crystal & space group & system & theory & remark & result \\
\hline
Mn$_2$Fe$_3$Zn$_4$ & P-3m1, No. 164 & at a pressure of 12 GPa & PBEsol & - & volume 11.4 A^3/atom \\
Co$_3$CuInSn & P3m1, No. 156 & - & PBEsol & - & volume 13.3 A^3/atom \\
CdGa$_2$O$_4$ & R3m, No. 160 & - & r2SCAN & - & B$_0$ 177 GPa \\
AgGaSeSO$_8$ & C2/m, No. 12 & ordered, space group C2/m, 100% unlike pairs & PBEsol & - & formation energy -1.12 eV per atom \\
ScCuAl4Ge2 & R-3m & - & r2SCAN & - & volume 17.8 A^3/atom \\
V$_2$WSi$_6$ & C222, No. 21 & uniaxial [001] strain of +2%, laterally clamped & r2SCAN+SOC & - & density of states within about 0.2 eV of the Fermi energy 0.470 states/eV per atom; strain-induced change in total energy 7.251 meV/atom; axial stress under uniaxial loading (tensile positive) 8.556 GPa \\
ZrAgGe & P4/nmm & - & vdW-DF2 & - & density of states within about 0.2 eV of the Fermi energy 0.401 states/eV per atom \\
Hf2Mo3 & R-3m & - & r2SCAN-L & doubtful: it includes the strain energy of another functional's geometry & formation energy -0.08 eV per atom \\
NbPt$_5$Pd$_2$ & I4/mmm, No. 139 & - & MS-PBEl & doubtful: it includes the strain energy of another functional's geometry & formation energy -0.42 eV per atom \\
LaNiNb$_2$O$_7$F & P4/mmm, No. 123 & - & MS-PBEl & - & electron effective mass 4.38 mₑ \\
LaY$_2$ScP$_4$ & Imma, No. 74 & -0.75% (001) biaxial strain & r2SCAN & - & strain-induced change in total energy 1.474 meV/atom; average in-plane stress (σ$_{xx}$ + σ$_{yy}$)/2 (tensile > 0) -1.324 GPa \\
Mg$_3$CdN$_2$O & P4/mmm, No. 123 & - & TM & - & formation energy -1.03 eV per atom \\
Co$_2$PdPtMn$_8$ & C2/m, No. 12 & at the lattice parameters of Co$_2$PdPtNi$_8$ & optPBE-vdW & - & calculated E$_g$ 0.00 eV \\
Mn2Ge & P63/mmc & spins ferromagnetic & PBEsol & - & formation energy -0.06 eV per atom \\
C$_4$H$_8$I$_4$Sn & P-42$_1$c, No. 114 & +1.5% (110) biaxial strain & HSE06+D3 & - & calculated lowest direct band-gap energy E$_{dir}$ 4.241 eV \\
Cd$_7$Se$_5$Te$_2$ & R3m, No. 160 & - & PBEsol & - & formation energy -0.49 eV per atom \\
Al$_3$B$_3$N$_3$SbP$_2$ & P31m, No. 157 & -0.75% (0001) biaxial strain & evGW0@PBEsol & - & calculated lowest direct band-gap energy E$_{dir}$ 1.426 eV; median photon energy of the optical transitions 6.501 eV \\
MgLuPd$_4$In$_2$ & R-3m, No. 166 & uniaxial strain ∥ [0001]: -0.75% & r2SCAN & - & volume 17.6 A^3/atom \\
Rb$_3$MnO$_4$ & I-42m, No. 121 & at a pressure of 0.5 GPa & r2SCAN & - & volume 20.5 A^3/atom \\
Ag$_7$Au & C2/m, No. 12 & - & r2SCAN & - & elastic Debye temperature θ$_D$ 212.9 K \\
calcite-type FeBO$_3$ & R-3c, No. 167 & uniaxial strain ∥ [0001]: +2% & r2SCAN & - & calculated E$_g$ 1.64 eV \\
α-Sr2CrO4 & I4/mmm & spins 120° spiral & PBEsol & - & net magnetization 0.00 μB per atom \\
Ca$_2$HgSn & Fm-3m, No. 225 & - & HSE06 & - & calculated E$_g$ 0.27 eV \\
TaNb$_3$N$_4$ & Cm, No. 8 & - & MACE-MPA-0 (machine-learned potential) & - & lowest optical phonon frequency at Γ (imaginary shown as negative) 128.1 cm^-1 \\